| crystal | symmetry | case | method | remark | surface energy per unit area [J/m2] | expt. |
|---|---|---|---|---|---|---|
| SrAu₂(112̄0) | P6/mmm | film thickness 4.8 Å | DFT-PBE | - | 0.70 | - |
| Mg₃Au(0001) | P6₃/mmc | film thickness 17.1 Å | MACE-MPA-0 (machine-learned potential) | - | 0.78 | - |
| VO₂(010) | Pnma | film thickness 7.7 Å | DFT-PBE | - | 0.44 | - |
| InGaAl₂O₆(101̄0) | P3̄m1 | film thickness 5.5 Å | DFT-PBE | doubtful: it includes the strain energy of another functional's geometry | 0.81 | - |
| InGa₂PAs₂(100) | Imm2 | film thickness 4.0 Å | MACE-MPA-0+D3(BJ) (machine-learned potential) | - | 0.71 | - |
| TaNbAsP | Imm2 | (010) surface, 6.9 Å film | rev-vdW-DF2 | doubtful: it includes the strain energy of another functional's geometry | 2.66 | - |
| gamma-TiAl(101) | - | film thickness 4.6 Å | DFT-PBEsol | - | 1.93 | - |
| α-Ga₂O₃(0001) | R3̄c | film thickness 9.0 Å | optB86b-vdW | doubtful: it includes the strain energy of another functional's geometry | 1.35 | - |
| AgAuSSe(112̄0) | R3m | film thickness 6.0 Å | DFT (LDA) | - | 0.23 | - |
| In₂PSb(112̄0) | R3m | film thickness 8.8 Å | DFT-r2SCAN | doubtful: it includes the strain energy of another functional's geometry | 0.46 | - |
| Si₂CGe(112̄0) | P3m1 | film thickness 5.2 Å | PET-OMat-S (machine-learned potential) | - | 0.99 | - |
| In5P3Sb2 | R3m | (11-20) surface, 8.7 Å film | PET-OMAD-S (machine-learned potential) | - | 0.47 | - |
| Na3As-type Li₃P(101̄0) | - | film thickness 10.9 Å | DFT-PBEsol | - | 1.48 | - |
| wurtzite CdS(101̄0) | - | film thickness 14.3 Å | r²SCAN+D4 | - | 0.52 | - |
| ZrO2 | Pca21 | (100) surface, 7.9 Å film | PW91 | doubtful: it includes the strain energy of another functional's geometry | 1.10 | ZrO2 (amorphous): mean surface energy 0.7 J/m² (surface enthalpy, derived from calorimetric data) |
| Au | Fm-3m | (111) surface, 11.8 Å film | DFT-PBEsol | - | 0.96 | Au (Fm-3m): mean surface energy 1.41 J/m² (at melting point, in vacuum, zero creep) |